Formula	System	Method	Remark	O 1s binding energy shift without final-state effects, relative to the O average in the defect-free film [eV]	O 1s BE shift (initial state only, same atom, defective minus pristine) [eV]
amorphous InGaZnO4	O atom (neighbours Ga at 1.96 Å (which has 4 O), Ga at 2.00 Å (4 O), Ga at 2.02 Å (5 O), In at 2.17 Å (5 O); 2.41 Å from the defect) at an O vacancy (charge +2; the missing O was bonded to 1 In, 2 Ga and 1 Zn; nearest metals In at 2.3 Å, Zn at 2.3 Å, Ga at 2.4 Å, Ga at 2.7 Å and Ga at 2.9 Å)	r2SCAN	not checked against measurements; a learned potential made the glass; includes a lasting rearrangement of the glass; without the cell's charged background, about 0.2 eV higher per unit of positive charge; with the core hole its sign may differ	1.10	0.76